formula & symmetry & method & remark & mixing enthalpy with respect to P-4m2 W3Mo3Pt2 and P-4m2 W3Nb3Pt2 [meV/atom] \\
\hline
Mo3Nb3Pt4W6 & Fmm2 & DFT-PBEsol & doubtful & 1.319 \\